Simulation summary

* low-density a-InGaZnO4 (ρ = 4.75 g/cm³), O atom (bonded to 2 In and 1 Ga; 3.47 Å from the defect) at an O vacancy (charge +2; the missing O was bonded to 2 In and 1 Ga; nearest metals Ga at 1.7 Å, In at 2.5 Å, In at 2.7 Å, Zn at 3.1 Å and In at 3.4 Å): HSE06 on r²SCAN geometries (remark: such values missed their lab check; a learned potential made the glass) NQCC C_Q for ¹⁷O 4.21 MHz